First-principles data

Compound, Symmetry, System, Functional, Remark, Result
Sc4H11F, "Cm, no. 8", "neutral H vacancy (site 7 of 11), 32-atom supercell", r2SCAN, doubtful: a label or description may not fit the structure that was computed, mean radial displacement of the defect's first coordination shell (positive outward) -0.226 Å; maximum host-atom displacement 1.794 Å
GaAl4As2Sb3, Cm, "(010) surface, 4.2 Å film", HSE06, -, theoretical bandgap 2.17 eV
Sc3Au2Zn4, C2/m, -, HISS+SOC, -, theoretical bandgap 0.00 eV
AlCu2Zr5(100), "I4/mmm, no. 139", d_slab = 6.4 Å, r2SCAN, -, nearest-neighbor distance averaged over all atoms 2.789 Å; slab thickness between the outermost nuclei 4.404 Å; minimum atomic pair distance r_min 2.642 Å
PdSe6I2, "P-1, no. 2", "2D sheet, 4-layer", r2SCAN+D3(BJ)-ATM, doubtful, hole conductivity effective mass (directional harmonic mean) 1.126 m_e
NbO, "Pm-3m, no. 221", "F dopant on an O site, 1/12 substitution", WC, doubtful: it includes the strain energy of another functional's geometry, energy of substitution 1.79 eV
MgCd2Cl6, C2/m, -, SevenNet-l3i5+D3(BJ) (machine-learned potential), -, volume per atom 24.1 Å3/atom
NiBaF4(010), "Cmc21, no. 36", d_slab = 7.2 Å, HSE06, -, net magnetization 0.33 μ_B/atom
ZrHf2S4Se2, -, "neutral S vacancy (site 3 of 4) in a sheet, 27-atom supercell", r2SCAN, -, thickness d from the bottommost to the topmost atom 3.157 Å; mean radial displacement of the defect's first coordination shell (positive outward) 0.329 Å; maximum host-atom displacement 0.338 Å
Rh2CrTe4(110), "C2/m, no. 12", d_slab = 7.5 Å, r2SCAN, -, work function Φ 4.79 eV
Ta3Mo, I4/mmm, "(100) surface, 9.2 Å film", LDA, doubtful: it includes the strain energy of another functional's geometry, E_surf 2.96 J/m²
Al2RhNb, -, "slab model of the (110) surface, ~8 Å thick, indexed on the ordered crystal's axes", vdW-DF3-opt1, -, D(E) averaged from about 0.2 eV below to about 0.2 eV above EF 0.636 states/eV per atom
GaCuHfSc, "F-43m, no. 216", -, PBEsol, -, B0 115 GPa
Ni2RhTe6(11-20), "P-31m, no. 162", d_slab = 6.7 Å, r2SCAN+rVV10, doubtful: it includes the strain energy of another functional's geometry, E_surf 0.76 J/m²
La2Ni3Si2, -, "(001) film, about 12 Å thick (on the ordered crystal's own axes), with Cu for the outermost Ni", optB88-vdW, -, work function Φ 3.91 eV
Hg2As3Br, "C2/c, no. 15", "Al dopant on a Hg site, 1/12 substitution", r2SCAN, -, lattice parameter a 8.261 Å; unit cell dimension b 9.399 Å; c-axis lattice parameter 8.258 Å; average nearest-neighbor distance at the 2-coordinate dopant site 2.503 Å; relative change in mean atomic volume 1.061 %
Al3Pd2RhZr3, "P-62m, no. 189", -, PET-MAD-S 1.6 (machine-learned potential), doubtful: it relaxed to a cell whose proportions differ from the given one's by over 8%, formation energy -0.85 eV/atom
Ir4Mo11Cd, "P1, no. 1", middle dopant–dopant configuration, HSE06, doubtful: it includes the strain energy of another functional's geometry, pair interaction energy (negative = attractive) 0.452 eV
Zn2Cr3HfN2, "Cm, no. 8", -, PBEsol, -, net magnetization 0.30 μ_B/atom
Hf3NbC2Si2, P3m1, "(11-20) surface, 8.0 Å film", optB88-vdW, doubtful: it includes the strain energy of another functional's geometry, E_surf 2.43 J/m²
ordered Al0.5In0.5N, "Cmmm, no. 65", -, PBEsol, -, B0 155 GPa
plumboselite (Pb3SeO5), Cmc21, -, rVV10, -, formation energy -1.20 eV/atom
Nb4Ta2CN5(100), "C2/m, no. 12", d_slab = 5.6 Å, MS-B86bl, doubtful: it includes the strain energy of another functional's geometry, E_surf 2.32 J/m²
Ir3MoO8, "R-3, no. 148", "Cl dopant on an O site (next to 3 Ir), 1/16 substitution", PBEsol, -, D(E) averaged from about 0.4 eV below to about 0.4 eV above EF 0.371 states/eV per atom